Relaxed structures from a DFT study of Sn on Ga's site at the perfect screw dislocation in GaAs (F-43m)

They can include metastable forms and reference structures, such as a clean host or a free molecule. Learned potentials proposed many of the starting structures, and made any amorphous part.

The defect in the dipole's cell (As288Ga287Sn, net moment 1 μB), relaxed in r2SCAN:
576
Lattice="21.2493 -19.6576 2.0034 20.655 19.6576 -2.0062 0 0 16.0337" pbc="T T T"
Ga 30.099 10.241 -0.968
As 13.844 9.344 -0.751
As 27.772 9.467 -0.753
Ga 13.84 6.891 -0.68
As 25.463 6.179 -0.563
Ga 16.157 10.175 -0.598
Ga 23.123 10.262 -0.567
As 16.157 12.63 -0.562
Ga 25.428 13.563 -0.592
As 18.511 6.121 -0.506
Ga 20.82 6.964 -0.488
As 20.811 9.419 -0.53
As 23.115 12.719 -0.506
Ga 18.463 13.474 -0.472
Ga 18.54 3.669 -0.363
As 18.442 15.928 -0.326
Ga 20.739 16.784 -0.294
Ga 40.727 0.399 0.024
As 20.661 19.234 -0.03
Ga 5.789 0.486 0.112
As 25.697 -3.661 0.382
Ga 14.122 -2.953 0.38
As 5.689 2.925 0.384
Ga 36.011 3.621 0.447
Ga 28.011 -2.818 0.46
Ga 30.017 0.443 0.486
Ga 8.004 3.698 0.619
As 11.853 -3.88 0.693
As 33.731 2.682 0.735
As 8.011 6.164 0.731
As 30.409 -6.938 0.831
Ga 11.81 -6.294 0.773
Ga 31.259 6.983 0.957
As 10.338 9.402 0.978
As 31.287 9.434 0.992
As 9.458 -6.963 1.122
Ga 10.331 6.941 1.06
Ga 32.721 -6.146 1.199
As 28.925 6.258 1.226
Ga 12.67 10.169 1.208
As 32.707 -3.67 1.281
As 12.727 2.784 1.328
Ga 28.923 3.837 1.33
Ga 26.61 10.287 1.294
As 15.019 6.087 1.37
Ga 24.299 6.999 1.45
As 17.327 9.374 1.423
As 24.294 9.456 1.421
As 26.614 12.747 1.364
Ga 14.988 13.436 1.433
Ga 7.04 -2.764 1.529
Ga 15.032 3.631 1.517
As 21.989 6.155 1.524
Ga 17.333 6.919 1.474
Ga 19.638 10.215 1.475
As 19.628 12.67 1.525
Ga 21.936 13.515 1.523
As 4.74 -3.636 1.585
Ga 35.038 -2.949 1.595
As 26.645 2.899 1.586
As 10.712 -0.566 1.659
As 19.708 2.849 1.678
Ga 22.01 3.699 1.663
As 21.903 15.967 1.68
Ga 12.946 0.37 1.916
Ga 26.599 0.425 1.902
As 17.501 -0.453 2.02
As 34.948 -0.504 1.973
As 24.33 -0.4 1.984
Ga 2.283 0.44 2.004
Ga 19.794 0.402 1.964
Ga 37.25 0.368 2.027
As 6.958 -0.33 2.095
As 20.01 -16.808 2.296
Ga 22.312 -15.952 2.308
As 22.196 -3.693 2.285
Ga 17.571 -2.903 2.272
Ga 24.498 -2.84 2.321
As 22.286 -13.498 2.445
As 19.924 -6.987 2.44
Ga 22.235 -6.144 2.442
As 15.27 -3.75 2.402
As 37.186 2.813 2.402
Ga 4.535 3.733 2.406
Ga 17.637 -12.738 2.495
Ga 24.598 -12.659 2.516
As 17.623 -10.281 2.544
As 24.596 -10.202 2.545
Ga 19.938 -9.442 2.491
Ga 15.281 -6.202 2.539
As 15.318 -13.576 2.603
As 26.913 -6.902 2.602
As 29.267 -3.621 2.603
Ga 10.611 -2.911 2.613
Ga 26.91 -9.357 2.676
As 9.176 3.014 2.72
Ga 12.968 -9.469 2.766
As 12.969 -7.021 2.775
Ga 29.245 -6.091 2.777
Ga 32.455 3.668 2.808
As 32.477 6.125 2.861
Ga 29.981 0.626 3.013
Ga 9.076 0.61 3.067
As 11.524 6.107 3.133
Ga 30.103 10.263 3.051
As 33.926 -7.04 3.196
Ga 8.286 -6.094 3.191
Ga 11.525 3.641 3.227
Ga 31.572 -2.912 3.337
As 30.111 3.036 3.287
Ga 13.845 6.91 3.333
Ga 27.765 7.028 3.284
As 13.838 9.367 3.261
As 27.776 9.479 3.273
As 8.314 -3.624 3.363
Ga 16.157 10.18 3.411
Ga 23.119 10.255 3.443
As 16.154 12.634 3.448
Ga 25.424 13.553 3.41
As 18.504 6.11 3.503
As 25.459 6.19 3.45
Ga 20.815 6.956 3.519
As 20.808 9.412 3.478
As 23.113 12.71 3.501
Ga 18.461 13.478 3.538
As 36.233 -3.769 3.576
Ga 3.546 -2.831 3.649
As 16.217 2.81 3.583
Ga 18.528 3.655 3.648
Ga 25.474 3.734 3.572
Ga 38.529 -2.912 3.7
As 23.174 2.888 3.688
As 18.437 15.933 3.687
Ga 20.734 16.788 3.719
As 27.87 -0.337 3.908
As 38.476 -0.459 3.966
As 3.388 -0.392 3.99
As 20.948 -0.426 3.994
Ga 16.264 0.372 3.964
Ga 23.221 0.438 3.964
Ga 40.762 0.4 4.011
As 20.65 19.237 4
As 13.936 -0.481 4.068
Ga 5.654 0.442 4.074
Ga 33.898 0.358 4.079
As 23.482 -16.77 4.288
Ga 18.839 -15.996 4.336
As 18.735 -3.727 4.291
Ga 21.035 -2.874 4.259
As 31.66 -0.572 4.327
Ga 18.763 -6.179 4.439
As 25.69 -3.64 4.388
Ga 14.079 -2.924 4.388
Ga 27.995 -2.776 4.448
As 5.711 2.909 4.394
As 18.807 -13.54 4.479
As 25.763 -13.472 4.527
Ga 21.119 -12.695 4.459
As 21.108 -10.239 4.498
Ga 23.423 -9.398 4.533
As 16.453 -7.019 4.529
As 23.412 -6.942 4.472
Ga 35.989 3.635 4.465
Ga 16.461 -9.471 4.566
Ga 25.727 -6.099 4.561
Ga 14.15 -12.751 4.653
Ga 28.077 -12.652 4.697
As 14.148 -10.302 4.718
As 28.078 -10.201 4.702
As 11.744 -3.658 4.679
As 33.687 2.78 4.666
Ga 7.999 3.834 4.679
As 30.414 -6.969 4.844
Ga 11.758 -6.141 4.776
As 7.989 6.255 4.755
Ga 30.406 -9.423 4.931
Ga 31.271 6.957 4.929
As 10.341 9.409 4.989
As 31.285 9.415 4.994
As 9.449 -6.935 5.141
Ga 10.335 6.953 5.067
Ga 32.767 -6.3 5.191
As 28.946 6.195 5.247
Ga 12.671 10.171 5.243
As 32.807 -3.882 5.259
Ga 26.597 10.298 5.304
As 12.72 2.735 5.368
Ga 28.931 3.739 5.363
As 15.013 6.071 5.379
As 17.326 9.37 5.431
As 24.289 9.452 5.433
As 26.598 12.748 5.379
Ga 14.987 13.434 5.447
Ga 7.059 -2.806 5.503
Ga 15.029 3.608 5.536
As 21.983 6.157 5.534
Ga 17.329 6.912 5.484
Ga 24.291 6.996 5.463
Ga 19.638 10.214 5.483
As 19.633 12.671 5.532
Ga 21.942 13.518 5.53
As 4.746 -3.652 5.586
Ga 35.077 -2.966 5.589
As 26.628 2.926 5.59
Ga 9.04 0.558 5.673
As 19.706 2.849 5.686
Ga 22.007 3.703 5.671
As 21.915 15.974 5.685
Ga 19.774 0.4 5.945
Ga 26.696 0.48 5.871
As 17.494 -0.461 5.97
As 35.138 -0.515 5.952
As 6.832 -0.386 6.026
As 24.403 -0.382 5.986
Ga 37.38 0.37 6.025
Ga 12.851 0.331 6.132
Ga 2.286 0.439 6.053
As 20.015 -16.809 6.303
Ga 22.315 -15.958 6.314
As 22.204 -3.684 6.299
Ga 17.561 -2.908 6.268
Ga 24.506 -2.826 6.336
As 15.261 -3.759 6.383
As 37.198 2.808 6.395
Ga 4.534 3.731 6.389
As 22.29 -13.503 6.452
Ga 17.634 -12.731 6.507
Ga 24.601 -12.661 6.526
Ga 19.939 -9.436 6.503
As 19.927 -6.982 6.454
Ga 15.278 -6.211 6.534
Ga 22.239 -6.139 6.454
As 15.319 -13.565 6.618
As 17.625 -10.275 6.558
As 24.591 -10.208 6.552
As 26.901 -6.93 6.603
As 29.223 -3.659 6.58
Ga 12.96 -9.474 6.739
Ga 26.91 -9.386 6.678
As 12.959 -7.022 6.722
As 9.171 2.871 6.653
Ga 29.223 -6.116 6.775
Ga 10.61 -3.011 6.827
Ga 32.426 3.644 6.787
As 31.639 -0.594 6.906
As 32.459 6.11 6.86
Ga 31.565 -3.027 7.145
As 10.696 -0.587 7.083
As 11.509 6.102 7.138
Ga 30.101 10.245 7.053
Ga 8.264 -6.099 7.215
Ga 11.48 3.641 7.204
As 33.923 -7.04 7.252
As 30.108 2.896 7.315
Ga 13.84 6.89 7.34
Ga 27.76 7.037 7.261
As 13.843 9.343 7.271
As 27.77 9.48 7.269
As 8.271 -3.644 7.405
Ga 16.157 10.175 7.42
Ga 25.428 13.563 7.429
As 18.511 6.121 7.514
As 25.459 6.186 7.458
Ga 20.82 6.964 7.532
As 20.81 9.42 7.49
Ga 23.122 10.263 7.453
As 16.156 12.629 7.457
As 23.114 12.719 7.514
Ga 18.463 13.472 7.545
As 36.228 -3.773 7.596
As 16.241 2.815 7.601
Ga 25.475 3.73 7.603
Ga 38.522 -2.916 7.717
Ga 3.562 -2.824 7.653
As 23.17 2.888 7.695
Ga 18.539 3.67 7.657
As 18.442 15.926 7.694
Ga 20.739 16.783 7.724
As 27.754 -0.401 7.942
Ga 33.792 0.304 7.874
Ga 23.214 0.437 7.946
As 38.463 -0.467 8.017
As 3.489 -0.38 8.009
As 20.922 -0.421 7.992
Ga 16.428 0.38 7.971
Ga 40.74 0.399 8.042
As 20.661 19.232 7.992
As 14.187 -0.503 8.057
Ga 5.791 0.486 8.131
Ga 29.951 0.577 8.242
As 23.479 -16.767 8.302
Ga 18.841 -15.99 8.341
As 18.722 -3.721 8.297
Ga 21.024 -2.869 8.265
Ga 18.753 -6.175 8.447
As 25.691 -3.66 8.395
Ga 14.123 -2.952 8.398
As 5.69 2.925 8.402
Ga 35.975 3.607 8.45
As 18.811 -13.538 8.483
As 25.766 -13.472 8.539
Ga 21.121 -12.696 8.464
As 21.109 -10.242 8.505
Ga 23.422 -9.403 8.542
As 16.44 -7.013 8.538
As 23.409 -6.949 8.481
Ga 28.006 -2.822 8.479
Ga 16.448 -9.469 8.575
Ga 25.724 -6.113 8.567
As 33.668 2.726 8.618
Ga 8.005 3.699 8.636
Ga 14.129 -12.742 8.658
Ga 28.073 -12.631 8.741
As 14.125 -10.28 8.724
As 28.077 -10.184 8.728
As 11.854 -3.878 8.711
As 8.011 6.164 8.749
As 30.405 -6.956 8.848
Ga 11.81 -6.292 8.792
Ga 30.411 -9.415 8.942
Ga 31.28 6.964 8.925
As 10.337 9.403 8.998
As 31.29 9.42 9.003
As 9.458 -6.96 9.141
Ga 10.331 6.943 9.079
Ga 32.722 -6.177 9.196
As 28.936 6.26 9.235
Ga 12.666 10.179 9.228
As 32.718 -3.711 9.256
As 12.727 2.785 9.347
Ga 28.944 3.837 9.308
Ga 26.61 10.288 9.316
As 15.018 6.09 9.391
As 17.325 9.376 9.443
As 24.294 9.458 9.441
As 26.615 12.748 9.386
Ga 14.979 13.447 9.445
Ga 7.04 -2.762 9.547
Ga 15.031 3.633 9.537
As 21.99 6.156 9.544
Ga 17.332 6.921 9.493
Ga 24.299 7.002 9.469
Ga 19.636 10.217 9.494
As 19.626 12.671 9.545
Ga 21.933 13.515 9.542
As 4.74 -3.636 9.605
Ga 35.038 -2.948 9.584
As 26.66 2.903 9.59
As 10.712 -0.565 9.677
As 19.708 2.849 9.698
Ga 22.009 3.7 9.683
As 21.9 15.968 9.7
As 34.914 -0.507 9.913
Ga 12.946 0.371 9.934
Ga 26.607 0.43 9.912
As 17.502 -0.453 10.042
As 24.336 -0.398 9.996
Ga 2.283 0.439 10.024
Ga 19.795 0.402 9.99
Ga 37.227 0.357 10.019
As 6.959 -0.328 10.114
As 20.014 -16.808 10.31
Ga 22.315 -15.952 10.325
As 22.198 -3.692 10.302
Ga 17.571 -2.904 10.291
Ga 24.501 -2.838 10.339
As 15.27 -3.75 10.42
As 37.179 2.805 10.394
Ga 4.535 3.734 10.424
As 22.286 -13.499 10.461
Ga 17.627 -12.743 10.51
Ga 24.597 -12.661 10.533
Ga 19.935 -9.443 10.508
As 19.923 -6.988 10.457
Ga 22.234 -6.144 10.46
As 15.31 -13.585 10.609
As 17.621 -10.285 10.56
As 24.593 -10.205 10.562
As 26.908 -6.91 10.616
Ga 15.281 -6.203 10.556
As 29.261 -3.641 10.598
Ga 10.612 -2.91 10.63
Ga 26.906 -9.362 10.692
As 9.176 3.015 10.738
Ga 32.449 3.646 10.719
Ga 12.965 -9.471 10.778
As 12.969 -7.023 10.792
Ga 29.237 -6.1 10.789
Ga 30.064 0.588 10.784
As 32.478 6.108 10.854
Ga 9.077 0.611 11.085
Ga 30.106 10.259 11.055
As 33.916 -7.028 11.218
Ga 8.286 -6.091 11.209
Ga 11.525 3.643 11.246
As 11.524 6.11 11.152
Ga 31.573 -2.896 11.262
As 30.126 2.985 11.251
Ga 27.776 7.013 11.293
As 13.833 9.379 11.282
As 27.781 9.469 11.291
As 8.314 -3.623 11.382
Ga 13.842 6.919 11.352
Ga 16.153 10.189 11.428
Ga 25.424 13.554 11.429
As 18.504 6.111 11.52
As 25.465 6.187 11.465
Ga 20.814 6.957 11.537
As 20.807 9.413 11.496
Ga 23.119 10.255 11.461
As 16.144 12.644 11.464
As 23.112 12.71 11.519
As 36.217 -3.758 11.586
As 16.218 2.81 11.601
Ga 25.481 3.731 11.572
Ga 18.454 13.483 11.555
Ga 38.516 -2.912 11.713
Ga 3.543 -2.831 11.668
As 23.181 2.885 11.703
Ga 18.528 3.656 11.666
As 18.425 15.938 11.704
Ga 20.725 16.79 11.736
As 27.942 -0.323 11.868
As 38.45 -0.459 11.973
As 3.387 -0.392 12.01
As 20.965 -0.424 12.016
Ga 33.835 0.242 12.045
Ga 16.263 0.372 11.983
Ga 23.246 0.435 11.988
Ga 40.742 0.399 12.024
As 20.637 19.239 12.014
As 13.935 -0.482 12.086
Ga 5.654 0.443 12.093
As 31.596 -0.627 12.17
As 23.482 -16.77 12.307
Ga 18.834 -16 12.344
As 18.739 -3.727 12.308
Ga 21.04 -2.873 12.278
As 25.708 -3.633 12.399
Ga 14.079 -2.925 12.405
Ga 28.018 -2.757 12.447
As 5.711 2.91 12.412
As 18.804 -13.543 12.491
As 25.764 -13.471 12.544
Ga 21.117 -12.695 12.474
As 21.108 -10.239 12.514
Ga 23.424 -9.396 12.549
As 16.454 -7.02 12.545
As 23.416 -6.939 12.488
Ga 18.764 -6.179 12.456
As 33.731 2.719 12.538
Ga 36.027 3.633 12.467
Ga 16.46 -9.473 12.581
Ga 25.733 -6.092 12.576
Ga 14.147 -12.757 12.655
Ga 28.078 -12.649 12.714
As 14.147 -10.307 12.73
As 28.079 -10.197 12.719
As 11.745 -3.659 12.696
Ga 7.999 3.837 12.696
Ga 11.759 -6.143 12.791
As 7.989 6.258 12.772
Ga 30.405 -9.411 12.948
As 30.414 -6.958 12.86
Ga 31.265 6.958 12.901
As 10.34 9.418 13.006
As 31.285 9.414 13.002
Ga 10.335 6.961 13.084
As 9.449 -6.938 13.156
Ga 32.76 -6.255 13.211
As 32.776 -3.837 13.262
Ga 28.933 3.688 13.34
As 28.96 6.157 13.257
Ga 12.665 10.192 13.263
Ga 26.6 10.293 13.317
As 12.72 2.735 13.384
As 15.013 6.072 13.394
As 17.324 9.373 13.445
As 24.291 9.449 13.449
As 26.599 12.744 13.395
Ga 7.059 -2.806 13.52
As 21.985 6.155 13.55
Ga 17.328 6.915 13.499
Ga 24.295 6.993 13.476
Ga 19.637 10.216 13.499
As 19.63 12.673 13.546
Ga 14.98 13.445 13.468
Ga 21.94 13.52 13.546
As 4.746 -3.652 13.604
Ga 35.054 -2.959 13.606
As 26.626 2.914 13.596
Ga 15.028 3.608 13.552
Ga 9.04 0.559 13.69
As 19.71 2.849 13.701
Ga 22.013 3.702 13.684
As 21.912 15.976 13.699
Ga 26.777 0.47 13.865
As 17.499 -0.462 13.986
As 35.09 -0.513 13.979
As 6.832 -0.386 14.043
As 24.458 -0.38 14.003
Ga 19.781 0.399 13.961
Ga 37.341 0.352 14.036
Ga 12.849 0.33 14.148
Ga 2.277 0.44 14.068
As 20.007 -16.81 14.316
Ga 22.31 -15.959 14.329
As 22.215 -3.681 14.316
Ga 17.563 -2.909 14.283
Ga 24.522 -2.825 14.349
As 15.263 -3.76 14.4
As 37.194 2.798 14.415
Ga 4.532 3.733 14.405
As 22.289 -13.503 14.468
Ga 17.639 -12.731 14.521
Ga 24.601 -12.659 14.542
Ga 19.942 -9.436 14.519
As 19.931 -6.98 14.47
Ga 15.279 -6.212 14.549
Ga 22.244 -6.136 14.47
As 15.32 -13.568 14.623
As 17.626 -10.275 14.573
As 24.594 -10.204 14.569
As 26.91 -6.918 14.619
As 29.245 -3.627 14.596
Ga 12.962 -9.477 14.748
Ga 26.913 -9.376 14.694
As 12.96 -7.024 14.738
As 9.171 2.872 14.669
Ga 29.231 -6.086 14.788
Ga 10.609 -3.012 14.843
Sn 32.42 3.586 14.769
As 32.463 6.214 14.884
As 10.695 -0.588 15.1
As 31.667 -0.515 15.066
Ga 8.265 -6.102 15.229
Ga 31.582 -2.936 15.181
Ga 11.48 3.642 15.22
As 11.509 6.103 15.153
As 33.912 -7.014 15.276
Ga 27.766 7.021 15.269
As 8.271 -3.646 15.421
As 29.983 2.768 15.375
As 36.213 -3.761 15.619
As 16.242 2.814 15.615
Ga 25.48 3.724 15.617
Ga 38.509 -2.912 15.738
Ga 3.559 -2.822 15.668
As 23.175 2.886 15.71
As 38.445 -0.462 16.034
As 3.486 -0.379 16.022
As 20.936 -0.42 16.004
As 27.793 -0.396 15.998
Ga 33.786 0.241 15.991
Ga 16.427 0.379 15.984
Ga 23.235 0.434 15.952
As 14.186 -0.504 16.071
As 23.475 -16.766 16.317
As 18.725 -3.718 16.312
Ga 21.029 -2.868 16.279
Ga 18.838 -15.993 16.359
As 18.81 -13.54 16.5
Ga 21.122 -12.696 16.48
As 21.11 -10.242 16.522
As 23.412 -6.949 16.498
Ga 18.757 -6.173 16.463
As 25.766 -13.469 16.555
Ga 16.456 -9.463 16.591
Ga 23.424 -9.402 16.558
As 16.443 -7.009 16.554
Ga 25.728 -6.112 16.584
Ga 14.174 -12.726 16.673
As 14.13 -10.269 16.74
As 28.079 -10.178 16.745
Ga 28.074 -12.627 16.758
Ga 30.412 -9.402 16.96
